DFT results

2H-tungsten(IV) selenide (+0.75% biaxial strain in the (0001) plane) was studied in rev-vdW-DF2, where its strain normal to the (0001) plane equals -0.344 %.
Within PET-OMat-S (machine-learned potential), the silver gold telluride AgAuTe [Cmcm] (remark: doubtful: it relaxed to a cell whose proportions differ from the given one's by over 8%) is found to have a shear modulus (Hill average) of 13.34 GPa, a Young's modulus (Hill average) of 35.24 GPa, a Poisson's ratio (Hill average) of 0.321, a longitudinal speed of sound in a polycrystal of 2.434 km/s, a transverse speed of sound in a polycrystal of 1.251 km/s and an elastic Debye temperature of 137.2 K.
Within PET-OMat-S (machine-learned potential), low-temperature Mn<sub>4</sub>Al<sub>11</sub> (+1.2% biaxial strain in the (100) plane) is found to have an energy relative to the unstrained cell of 2.485 meV/atom and a mean in-plane stress, positive in tension of 2.258 GPa.
Within DFT-PBEsol, the lead mercury zinc sulfide PbHg<sub>3</sub>Zn<sub>2</sub>S<sub>6</sub> [P3m1] is found to have a calculated band gap of 0.17 eV.